DFT results

compound  symmetry  method  result
rhombohedral AuRbF₆  R3̄m  PET-MAD-S 1.6 (machine-learned potential)  bulk modulus 18 GPa
monoclinic Sc₂S₃  C2/m  r²SCAN+D3(BJ)-ATM+SOC  cell volume per atom 20.9 Å³/atom